HSE03 run on Cs2CaCl2I2 in I4/mmm finished: theoretical band gap = 5.2 eV
hybrid DFT (HSE06) run on Y5Ir4In in P4/mmm, (110) surface, 7.1 Å film finished: theoretical band gap = 0.0 eV
hybrid DFT (HSE06) run on KSnH in P21/m finished: theoretical band gap = 0.9 eV
DFT-PBEsol run on monoclinic Zn2Hg4Se3Te2S in Cm finished: theoretical band gap = 0.0 eV
HISS+SOC run on trigonal TlAg2NaSe2(11-20) in P-3m1, 6.7 Å thick film finished: theoretical band gap = 1.7 eV
DFT-PBEsol run on Ru2Si, (010) film, about 8 Å thick, with Co for the outermost Ru finished: theoretical band gap = 0.0 eV
hybrid DFT (HSE06) run on Ni3B in I-4, (110) surface, 11.8 Å film finished: theoretical band gap = 0.0 eV; vs lab value: bulk Ni3B (Pnma): band gap = 0 eV (a metal, no gap)
DFT (LDA) run on HgZn2Te3 in P3m1, (11-20) surface, 4.4 Å film finished: theoretical band gap = 2.1 eV
hybrid DFT (HSE06) run on rhombohedral Ga3B2NP4(11-20) in R3m, 6.9 Å thick film finished: theoretical band gap = 1.6 eV
hybrid DFT (HSE06) run on Rb5K3Th2Se8 in P1 finished: theoretical band gap = 2.5 eV
hybrid DFT (HSE06) run on tetragonal VAg2KO4(100) in I-42m, 14.5 Å thick film finished: theoretical band gap = 2.7 eV
DFT (LDA) run on monoclinic WNbHf2C4(010) in C2/m, 7.9 Å thick film finished: theoretical band gap = 0.0 eV